{"formula": "Hf6N (111)", "sg": "Pmma", "xc": "DFT (r2SCAN)", "E_surf [J m-2]": 2.19}